1. zinc-blende GaAs, Ta substitutional on Ga (Ta_Ga), charge +1, spin 1/2, about D2d symmetry, nucleus: As with 4 Ga at 2.44 to 2.46 Å, 6.2 Å from the atom with the most spin, mean of 8 alike: r2SCAN on HSE06 geometries (remark: the isotropic part lacks core polarization; in a test radical the isotropic part was over 25% off the all-electron value) Fermi contact hyperfine constant of ⁷⁵As 7.31 MHz, axial component T of the As-75 hyperfine tensor (A∥ = a_iso + 2T) 0.88 MHz
2. wurtzite GaN, As substitutional on N adjacent to an As substitutional on N (As_N–As_N), charge +1, spin 1/2, about Cs symmetry, nucleus: As with 4 Ga at 2.28 to 2.34 Å, part of the defect and with the most spin, mean of 2 alike: DD-PBE0 on HSE06 geometries (remark: the isotropic part lacks core polarization) Fermi contact hyperfine constant of ⁷⁵As 126 MHz, axial component T of the As-75 hyperfine tensor (A∥ = a_iso + 2T) 112 MHz